anti-K2NiF4-type Ba₄As₂O, neutral barium-site vacancy, Ba-rich limit; r2SCAN+rVV10; defect formation enthalpy ΔHf: 3.35 eV
Ni₂As (Cmc2₁, No. 36); DFT-r2SCAN; compression modulus: 168 GPa
ZnIr₂W (P4/mmm, No. 123); DFT-r2SCAN; compression modulus: 272 GPa
CdTm₃N (Pm3̄m, No. 221), neutral nitrogen-site vacancy; DFT-r2SCAN (remark: 4f moments left out); vacancy-induced Δμ_tot: 0.00 μ_B
AuSO₃Cl (P1̄, No. 2); r2SCAN+rVV10; depth of the hole polaron level: 0.27 eV; self-trapping energy for holes: 0.09 eV
Cd3Te2Se (I-4m2), (001) surface; r2SCAN+rVV10; ionization potential: 5.48 eV
Gd3MgO (Pm-3m); r2SCAN+rVV10; enthalpy of formation: -1.27 eV atom⁻¹
AlCu₃Ni₄ (I4/mmm, No. 139); r2SCAN, from the Fermi surface; average Drude plasma frequency: 4.43 eV
Cu₆₄Cl (Fm3̄m, No. 225), non-spin-polarized; DFT-r2SCAN; enthalpy of formation: 0.06 eV atom⁻¹
In₃ScO₆ (Ia3̄, No. 206); DD-RSH-CAM with spin-orbit coupling; computed lowest direct band-to-band transition energy minus band gap in DD-RSH-CAM: 0.12 eV
L12 Pd3Sn (Pm-3m), (111) surface; the study of adsorption in HSE06 (starting from r2SCAN's structures); HSE06 ΔE_ads(H): -0.69 eV; CO adsorption energy (HSE06): -1.677 eV; ΔE_ads(H) − ΔE_ads(CO) (HSE06): 0.98 eV
ordered Mg₀.₈Cd₀.₂Te (I4̄, No. 82); r2SCAN+rVV10; enthalpy of formation: -0.93 eV atom⁻¹
(221̄) VSiO₃ surface (C2/c, No. 15); DFT-r2SCAN; ionization potential: 4.17 eV
SnTm₄Se₃ (I4/mmm, No. 139); DFT-r2SCAN; crystallographic density Dx: 8.82 g cm⁻³; ΔE vs. competing phases: 21 meV per atom; N(EF): 0.31 per eV per atom
ordered Ta₀.₂₅Nb₀.₇₅C (Pm3̄m, No. 221); r2SCAN+rVV10; enthalpy of formation: -0.68 eV atom⁻¹
TaSr₆O₈ (Fm3̄m, No. 225); DFT-r2SCAN; crystallographic density Dx: 5.24 g cm⁻³; ΔE vs. competing phases: 63 meV per atom; energy of cohesion: 5.76 eV atom⁻¹; N(EF): 0.11 per eV per atom